## MgHgTe2 [#160]
r2SCAN+rVV10 results
largest principal value of the r2SCAN BTE lattice thermal conductivity tensor at room temperature: 1.77 W/(m K)

## trigonal magnesium arsenide, temperature: 300
r2SCAN+rVV10 results
largest principal value of the r2SCAN BTE lattice thermal conductivity tensor at room temperature: 2.48 W/(m K)
average lattice thermal conductivity κ_L at room temperature without isotope scattering (Boltzmann transport equation, r2SCAN): 2.28 W/(m K)
τ_4ph⁻¹/τ_tot⁻¹ for heat-carrying modes (r2SCAN-BTE, T = 300 K): 13.3 %
mean free path above which phonons carry half of the heat at room temperature (Boltzmann transport, r²SCAN): 10.2 nm
lattice thermal conductivity along the a axis at room temperature from the Boltzmann transport equation with r2SCAN: 2.15 W/(m K)
r2SCAN lattice thermal conductivity κ_L in the b direction at room temperature from the phonon Boltzmann equation: 2.15 W/(m K)

## ScIn2Ga3O9 [#185], temperature: 300
r2SCAN results
largest principal value of the r2SCAN BTE lattice thermal conductivity tensor at room temperature: 13.06 W/(m K)
average lattice thermal conductivity κ_L at room temperature without isotope scattering (Boltzmann transport equation, r2SCAN): 11.04 W/(m K)
τ_4ph⁻¹/τ_tot⁻¹ for heat-carrying modes (r2SCAN-BTE, T = 300 K): 5.3 %
mean free path above which phonons carry half of the heat at room temperature (Boltzmann transport, r²SCAN): 62.4 nm
lattice thermal conductivity along the a axis at room temperature from the Boltzmann transport equation with r2SCAN: 9.95 W/(m K)
r2SCAN lattice thermal conductivity κ_L in the b direction at room temperature from the phonon Boltzmann equation: 9.95 W/(m K)

## LaGaTeO6 [#149], temperature: 300
r2SCAN results
largest principal value of the r2SCAN BTE lattice thermal conductivity tensor at room temperature: 7.53 W/(m K)
average lattice thermal conductivity κ_L at room temperature without isotope scattering (Boltzmann transport equation, r2SCAN): 7.21 W/(m K)
τ_4ph⁻¹/τ_tot⁻¹ for heat-carrying modes (r2SCAN-BTE, T = 300 K): 4.0 %
mean free path above which phonons carry half of the heat at room temperature (Boltzmann transport, r²SCAN): 28.8 nm
lattice thermal conductivity along the a axis at room temperature from the Boltzmann transport equation with r2SCAN: 7.53 W/(m K)
r2SCAN lattice thermal conductivity κ_L in the b direction at room temperature from the phonon Boltzmann equation: 7.53 W/(m K)

## HgIn2O4 [Fd-3m], temperature: 300, grain: 20
r2SCAN+rVV10 results
largest principal value of the r2SCAN BTE lattice thermal conductivity tensor at room temperature: 4.13 W/(m K)
average lattice thermal conductivity κ_L at room temperature without isotope scattering (Boltzmann transport equation, r2SCAN): 4.15 W/(m K)
τ_4ph⁻¹/τ_tot⁻¹ for heat-carrying modes (r2SCAN-BTE, T = 300 K): 13.1 %
mean free path above which phonons carry half of the heat at room temperature (Boltzmann transport, r²SCAN): 7.9 nm
lattice thermal conductivity along the a axis at room temperature from the Boltzmann transport equation with r2SCAN: 4.13 W/(m K)
r2SCAN lattice thermal conductivity κ_L in the b direction at room temperature from the phonon Boltzmann equation: 4.13 W/(m K)

## ThOSe [P4/nmm], temperature: 300
r2SCAN+rVV10 results
largest principal value of the r2SCAN BTE lattice thermal conductivity tensor at room temperature: 9.61 W/(m K)
average lattice thermal conductivity κ_L at room temperature without isotope scattering (Boltzmann transport equation, r2SCAN): 8.30 W/(m K)
τ_4ph⁻¹/τ_tot⁻¹ for heat-carrying modes (r2SCAN-BTE, T = 300 K): 4.7 %
mean free path above which phonons carry half of the heat at room temperature (Boltzmann transport, r²SCAN): 20.6 nm
lattice thermal conductivity along the a axis at room temperature from the Boltzmann transport equation with r2SCAN: 9.61 W/(m K)
r2SCAN lattice thermal conductivity κ_L in the b direction at room temperature from the phonon Boltzmann equation: 9.61 W/(m K)

## TiGe7O16 [#81]
r2SCAN results
largest principal value of the r2SCAN BTE lattice thermal conductivity tensor at room temperature: 7.28 W/(m K)

## ZnBe31O32 [#156], temperature: 300
r2SCAN results
largest principal value of the r2SCAN BTE lattice thermal conductivity tensor at room temperature: 153.53 W/(m K)
average lattice thermal conductivity κ_L at room temperature without isotope scattering (Boltzmann transport equation, r2SCAN): 93.76 W/(m K)
τ_4ph⁻¹/τ_tot⁻¹ for heat-carrying modes (r2SCAN-BTE, T = 300 K): 4.3 %
mean free path above which phonons carry half of the heat at room temperature (Boltzmann transport, r²SCAN): 58.9 nm
lattice thermal conductivity along the a axis at room temperature from the Boltzmann transport equation with r2SCAN: 60.36 W/(m K)
r2SCAN lattice thermal conductivity κ_L in the b direction at room temperature from the phonon Boltzmann equation: 60.36 W/(m K)

## Si2TeSe3 [#5], temperature: 300
r2SCAN+rVV10 results
largest principal value of the r2SCAN BTE lattice thermal conductivity tensor at room temperature: 6.32 W/(m K)
average lattice thermal conductivity κ_L at room temperature without isotope scattering (Boltzmann transport equation, r2SCAN): 5.37 W/(m K)
τ_4ph⁻¹/τ_tot⁻¹ for heat-carrying modes (r2SCAN-BTE, T = 300 K): 9.5 %
mean free path above which phonons carry half of the heat at room temperature (Boltzmann transport, r²SCAN): 40.8 nm
lattice thermal conductivity along the a axis at room temperature from the Boltzmann transport equation with r2SCAN: 4.67 W/(m K)
r2SCAN lattice thermal conductivity κ_L in the b direction at room temperature from the phonon Boltzmann equation: 4.50 W/(m K)

## Ca2Mo3O8 [#186], temperature: 300, grain: 20
r2SCAN results
largest principal value of the r2SCAN BTE lattice thermal conductivity tensor at room temperature: 8.08 W/(m K)
average lattice thermal conductivity κ_L at room temperature without isotope scattering (Boltzmann transport equation, r2SCAN): 8.05 W/(m K)
τ_4ph⁻¹/τ_tot⁻¹ for heat-carrying modes (r2SCAN-BTE, T = 300 K): 2.2 %
mean free path above which phonons carry half of the heat at room temperature (Boltzmann transport, r²SCAN): 41.9 nm
lattice thermal conductivity along the a axis at room temperature from the Boltzmann transport equation with r2SCAN: 8.08 W/(m K)
r2SCAN lattice thermal conductivity κ_L in the b direction at room temperature from the phonon Boltzmann equation: 8.08 W/(m K)

## CdZnSb2 [#14], temperature: 300
r2SCAN+rVV10 results
largest principal value of the r2SCAN BTE lattice thermal conductivity tensor at room temperature: 1.26 W/(m K)
average lattice thermal conductivity κ_L at room temperature without isotope scattering (Boltzmann transport equation, r2SCAN): 1.10 W/(m K)
τ_4ph⁻¹/τ_tot⁻¹ for heat-carrying modes (r2SCAN-BTE, T = 300 K): 16.8 %
mean free path above which phonons carry half of the heat at room temperature (Boltzmann transport, r²SCAN): 66.4 nm
lattice thermal conductivity along the a axis at room temperature from the Boltzmann transport equation with r2SCAN: 1.08 W/(m K)
r2SCAN lattice thermal conductivity κ_L in the b direction at room temperature from the phonon Boltzmann equation: 0.99 W/(m K)

## PdGe2O6 [#60]
r2SCAN results
largest principal value of the r2SCAN BTE lattice thermal conductivity tensor at room temperature: 29.72 W/(m K)